Within DFT (PBE), a neutral vacant Ga site (Va<sub>Ga</sub>) in GaCuBaP<sub>2</sub> [I-4m2] (25-atom supercell) (remark: doubtful) is found to have an electronic DOS in a window of about ±0.4 eV centered on the Fermi energy of 0.354 states/eV per atom.
A neutral Li vacancy (next to 8 Li) in Li3Ag [Fm-3m] (32-atom cell) was studied in LAK, where its electronic DOS in a window of about ±0.4 eV centered on the Fermi energy equals 0.331 states/eV per atom.
Within optB88-vdW, CaZn2Si2 [Imm2] is found to have an electronic DOS in a window of about ±0.4 eV centered on the Fermi energy of 0.241 states/eV per atom.
Within DFT (PBEsol), Al3Au [Pm-3m] is found to have an electronic DOS in a window of about ±0.4 eV centered on the Fermi energy of 0.412 states/eV per atom.